Simulation summary

DFT-LDA gives a silver atom occupying a tantalum lattice site in TaTe4 (C2/c) (substitution level 1/6) a theoretical gap between filled and empty levels of 0.029 eV.

DFT-LDA gives a nanosheet of YFBr2 (P6_3/mmc) (3-layer slab) an electron affinity of 3.90 eV.

DFT (PBEsol) predicts that Ru substituting for Co in Ti3Co3Ge2Si (P-62m) (11.1% Ru) has a lattice constant a of 6.169 Å, a lattice constant c of 3.601 Å, a mean distance from the doped site to its 12 nearest neighbours of 2.662 Å and a change in volume per atom of 1.205 %.

PET-OMAD-S (machine-learned potential) predicts that MgHf12In3 (P4/mmm) has an elastic constant C44 of 62.53 GPa and a Poisson's ratio (Hill average) of 0.310.

HISS predicts that ZrTi2Pt4Si4 (Imm2) has a density of states within about 0.4 eV of the Fermi level of 0.165 states/eV per atom and an energy of mixing from Zr3Pt4Si4 and Ti3Pt4Si4 in the Immm structure of 24.31 meV/atom.

r2SCAN meta-GGA gives Y2ScNiCu2Al3 (Amm2) a lattice constant a of 3.854 Å, a lattice constant b of 12.11 Å and a lattice constant c of 6.930 Å.

r2SCAN meta-GGA gives a neutral silicon vacancy (site 3 of 3) in Ca2Pt3ZnSi4 (P-4m2) (supercell size: 40 atoms, reference: pure elements) a defect formation energy of 1.62 eV.

r2SCAN meta-GGA predicts that Cd2ZnS3 (P63mc) has a lattice constant a of 4.029 Å and a lattice constant c of 20.00 Å.

rev-vdW-DF2 predicts that Cd substituting for Ge (site 1 of 2) in GeS2 (Fdd2) (1 in 12) (remark: doubtful: it includes the strain energy of another functional's geometry) has a substitution energy of 1.29 eV.

rev-vdW-DF2 predicts that a nanosheet of SnP2O6F2 (P-3) (2-layer slab) has a cleavage energy of 0.16 J/m2.

r2SCAN meta-GGA gives ordered Ta0.5Nb2.5Co2Cu (I4/mmm) an energy of formation of 0.06 eV/atom.

N12 gives a nanosheet of TaMoS2Se2 (P2/m) (1-layer) (remark: doubtful) a work function of 5.70 eV.

r²SCAN+SOC predicts that RbCuTe3 (C2/c) (remark: doubtful) has a density of states within about 0.2 eV of the Fermi level of 0.278 states/eV per atom.

HSE06 hybrid DFT predicts that Al substituting for Zn (site 4 of 5) in MgHg2Zn5S8 (P3m1) (1 in 15) has a substitution energy of 0.65 eV.

PET-OMat-S (machine-learned potential) gives NbRu5 (Cmmm) a volume of 14.6 Å³/atom.

r2SCAN meta-GGA gives a thin (110)-oriented layer of YAg2In (about 10 Å thick, with cadmium in place of the outermost silver) a work function of 4.04 eV.